formula & symmetry & functional & result \\
\hline
CdBeSi$_{2}$As$_{4}$ & I$\bar{4}$, tetragonal & r²SCAN & elastic constant (C16) 0.9 GPa \\
Al$_{3}$CuY$_{2}$ & Cm, monoclinic & r²SCAN & elastic constant (C46) 3.8 GPa \\
GeB$_{2}$O$_{5}$ & P1, triclinic & r2SCAN+rVV10 & elastic constant (C11) 82.6 GPa; elastic constant (C12) 23.4 GPa; elastic constant (C13) 5.5 GPa; elastic constant (C22) 167 GPa; elastic constant (C23) 14.6 GPa; elastic constant (C33) 25.9 GPa \\
MnWP & Pnma, orthorhombic & r²SCAN & elastic constant (C44) 111 GPa; elastic constant (C55) 113 GPa; elastic constant (C66) 156 GPa \\
BiAsO3 & P21/c & r2SCAN+rVV10 & elastic constant (C44) 20.6 GPa; elastic constant (C55) 34.3 GPa; elastic constant (C66) 35.7 GPa; elastic constant (C15) -14.7 GPa; elastic constant (C25) -5.3 GPa; elastic constant (C35) -13.8 GPa \\
C$_{4}$H$_{8}$N$_{2}$OS & P2$_{1}$/c, monoclinic & r2SCAN+rVV10 & elastic constant (C11) 13.4 GPa; elastic constant (C12) 13.9 GPa; elastic constant (C13) 11.1 GPa; elastic constant (C22) 19.3 GPa; elastic constant (C23) 7.6 GPa; elastic constant (C33) 29.6 GPa \\
YRhF7 & P21/c & r²SCAN & elastic constant (C44) 59.5 GPa; elastic constant (C55) 44.9 GPa; elastic constant (C66) 40.2 GPa; elastic constant (C15) 16.4 GPa; elastic constant (C25) -20.2 GPa; elastic constant (C35) -5.5 GPa \\
Ga$_{2}$Se$_{2}$S & Cc, monoclinic & r²SCAN & elastic constant (C46) -0.9 GPa \\
MnCrTaTi & F$\bar{4}$3m, cubic & r²SCAN & elastic constant (C11) 309 GPa; elastic constant (C12) 109 GPa; elastic constant (C44) 68.5 GPa \\
Ta$_{2}$TiTe$_{4}$ & C2/m, monoclinic & r²SCAN & elastic constant (C44) 54.6 GPa; elastic constant (C55) 36.6 GPa; elastic constant (C66) 37.7 GPa; elastic constant (C15) -10.5 GPa; elastic constant (C25) 12.7 GPa; elastic constant (C35) 4.0 GPa \\
Zn$_{3}$IrSr$_{3}$ & C2/m, monoclinic & r²SCAN & elastic constant (C44) 21.3 GPa; elastic constant (C55) 17.3 GPa; elastic constant (C66) 16.7 GPa; elastic constant (C15) 0.7 GPa; elastic constant (C25) 5.0 GPa; elastic constant (C35) -2.8 GPa \\
CrRbCl$_{3}$ & P$\bar{1}$, triclinic & r2SCAN+U+rVV10 & elastic constant (C11) 39.3 GPa; elastic constant (C12) 9.8 GPa; elastic constant (C13) 9.3 GPa; elastic constant (C22) 39.6 GPa; elastic constant (C23) 13.2 GPa; elastic constant (C33) 38.2 GPa \\
PtC$_{8}$H$_{12}$S$_{4}$ & P$\bar{1}$, triclinic & r2SCAN+rVV10 & elastic constant (C44) 10.3 GPa; elastic constant (C55) 5.4 GPa; elastic constant (C66) 7.9 GPa; elastic constant (C14) -1.6 GPa; elastic constant (C15) 0.8 GPa; elastic constant (C16) -0.2 GPa \\
RhAgF$_{4}$ & C2/c, monoclinic & r²SCAN & elastic constant (C44) 20.2 GPa; elastic constant (C55) 15.6 GPa; elastic constant (C66) 8.3 GPa; elastic constant (C15) -8.2 GPa; elastic constant (C25) -3.0 GPa; elastic constant (C35) -19.1 GPa \\
VTa$_{2}$TiC$_{4}$ & P2/m, monoclinic & r²SCAN & elastic constant (C46) 18.9 GPa \\
Al$_{2}$MgY$_{3}$ & P$\bar{3}$m1, trigonal & r²SCAN & elastic constant (C11) 132 GPa; elastic constant (C12) 33.1 GPa; elastic constant (C13) 14.5 GPa; elastic constant (C33) 147 GPa; elastic constant (C44) 33.2 GPa; elastic constant (C14) -22.9 GPa \\
C$_{11}$H$_{15}$BF$_{2}$ & P$\bar{1}$, triclinic & r2SCAN+rVV10 & elastic constant (C11) 20.0 GPa; elastic constant (C12) 7.7 GPa; elastic constant (C13) 13.0 GPa; elastic constant (C22) 23.4 GPa; elastic constant (C23) 7.1 GPa; elastic constant (C33) 18.5 GPa \\
AlMgGe & Pnma, orthorhombic & r²SCAN & elastic constant (C44) 18.1 GPa; elastic constant (C55) 40.9 GPa; elastic constant (C66) 36.1 GPa \\
Al$_{3}$PtTi$_{2}$ & Cmmm, orthorhombic & r²SCAN & elastic constant (C44) 95.0 GPa; elastic constant (C55) 120 GPa; elastic constant (C66) 108 GPa \\
HfScC & Pmmn, orthorhombic & r²SCAN & elastic constant (C44) 88.4 GPa; elastic constant (C55) 34.5 GPa; elastic constant (C66) 113 GPa \\
Ga$_{3}$PdY & I$\bar{4}$m2, tetragonal & r²SCAN & elastic constant (C11) 150 GPa; elastic constant (C12) 62.8 GPa; elastic constant (C13) 84.1 GPa; elastic constant (C33) 173 GPa; elastic constant (C44) 36.0 GPa; elastic constant (C66) 39.9 GPa \\
Y5Se6 & C2/m & r2SCAN+rVV10 & elastic constant (C46) 21.9 GPa \\
Al$_{11}$PdLa & C2/m, monoclinic & r²SCAN & elastic constant (C44) 52.8 GPa; elastic constant (C55) 36.1 GPa; elastic constant (C66) 47.2 GPa; elastic constant (C15) -2.4 GPa; elastic constant (C25) -11.3 GPa; elastic constant (C35) 5.3 GPa \\
InMg$_{2}$PN$_{4}$ & Pmn2$_{1}$, orthorhombic & r²SCAN & elastic constant (C11) 288 GPa; elastic constant (C12) 107 GPa; elastic constant (C13) 92.3 GPa; elastic constant (C22) 268 GPa; elastic constant (C23) 83.9 GPa; elastic constant (C33) 289 GPa \\